Computed values

crystal	symmetry	case	theory	result
BiSc<sub>2</sub>O(001)	P4/nmm	8.3 Å film	DFT-LDA	work function 3.53 eV
MgBePb2P4	I-4	-	GGA-PBEsol	V/N 23.2 Å³ per atom